Calculated properties

low-density a-InGaZnO4 model with ρ = 5.24 g·cm⁻³, Zn atom (neighbours O at 1.94, 1.95, 2.08 and 2.08 Å; nearest metal Zn at 3.09 Å; 2.57 Å from the defect) at interstitial H (charge +1; as a hydroxyl; nearest metals Zn at 2.5 Å, Zn at 2.6 Å, Ga at 3.3 Å, Zn at 3.4 Å and In at 3.4 Å); HSE06 ΔSCF on r²SCAN geometries (remark: not checked against measurements; a learned potential made the glass; includes a lasting rearrangement of the glass; without the cell's charged background, about 0.2 eV higher per unit of positive charge); Zn 2p XPS binding energy shift vs. the mean over Zn atoms in the defect-free film: 0.18 eV